We ran harmonic transition-state theory on r²SCAN+rVV10//rev-vdW-DF2 on the reaction Mo(CH2CHCH2)Cp(CO)2* + H* → MoCp(CO)2* + CH3CHCH2* on Mo(321) precovered with 10.8 H per nm² (supercell area of 1.67 nm²) (remark: the same calculation in rev-vdW-DF2 missed its lab check on clean surfaces' barriers; an adsorbate's ring lies on the surface, and has nearly left its metal; the barrier may be too low, as DFT didn't follow the whole path; may be too fast, as any rise to the separated fragments isn't counted) and found that its log10 of the forward rate constant in s⁻¹ (200 °C, per site at unit coverages) is 1.6, its log10 of the forward rate constant in s⁻¹ (300 °C, per site at unit coverages) is 3.8 and its log10 of the forward rate constant in s⁻¹ (400 °C, per site at unit coverages) is 5.3. When the reaction Ru(Me-amd)2(CO)2* → Ru(Me-amd)2(CO)* + CO* on Ru(10-15) precovered with 5.9 NH per nm² (1.69 nm² cell, Me-amd: N,N'-dimethylacetamidinate) is calculated with harmonic transition-state theory on RPBE//rev-vdW-DF2 (remark: the layer rearranges into a higher form than its reference, and a lower one may exist; the search may have missed a lower arrangement of the layer; may be too fast, as any rise to the separated fragments isn't counted; the reactant is unbound in this method, so this means little), the log10 of the forward rate constant in s⁻¹ (200 °C) is 9.0, the log10 of the forward rate constant in s⁻¹ (300 °C) is 9.7 and the log10 of the forward rate constant in s⁻¹ (400 °C) is 10.2.